Computed values

When an isolated sheet of orthorhombic VS2 (Cmce) (2 layers) is calculated with PBEsol+DMFT, the calculated band gap is 0.00 eV.
We ran PBEsol+DMFT on trigonal LaScNi2Ga2 (P-3m1) and found that its highest long-lived on-site d-electron moment in the paramagnetic (PM) phase is 0.059 μ_B, its max. instantaneous d moment is 1.027 μ_B and its m*/m_band is 1.119.
We ran GLLB-SC on monoclinic Mg2Cd2Te3S (Cm) and found that its reciprocal of the direction-averaged inverse hole effective mass is 0.423 mₑ.
We ran r²SCAN on the (001) surface plane of orthorhombic CaGa2Sn (Pnma) (11.3 Å film) and found that its work function Φ is 4.18 eV.
We ran rev-vdW-DF2 on the (10-10) surface of NiCuAl4 (P-3m1) (9.8 Å film) and found that its electronic density of states near the Fermi level (within about 0.2 eV) is 0.412 states/eV per atom.
We ran HSE06 on the (100) surface plane of tetragonal V2RhGa (I4/mmm) (8.2 Å film) and found that its calculated band gap is 0.00 eV.
When tetragonal HfIn2 (P4/mmm) is calculated with r²SCAN, the cell length a is 3.111 angstrom and the c is 7.280 angstrom.
When the (100) surface plane of tetragonal SrZnAsF (P4/nmm) (4.1 Å film) is calculated with HSE06, the calculated minimum direct band gap is 1.656 eV.
When neutral hydrogen in an interstitial position in orthorhombic ordered BaSe0.25Te0.75 (Cmmm) (32-atom cell) is calculated with PBEsol, the calculated largest energy gap near the Fermi level is 0.753 eV and the calculated highest occupied to lowest unoccupied eigenvalue gap is 0.000 eV.
When monoclinic Sr2Pd4BiSb (C2/c) is calculated with PBEsol, the formation energy from the elements is -0.67 eV atom⁻¹.
When neutral indium on the copper site (site 1 of 2) in hexagonal ordered Cu3In0.5Ga0.5 (P-6m2) (24-atom cell, from the pure elements) is calculated with HSE06 (remark: doubtful: it includes the strain energy of another functional's geometry), the formation energy E_f is 0.97 eV.
We ran r2SCAN+D3(BJ)-ATM+SOC on the (010) surface plane of monoclinic La6GeTe3S2 (C2/m) (6.4 Å film) and found that its electronic density of states near the Fermi level (within about 0.2 eV) is 0.461 states/eV per atom.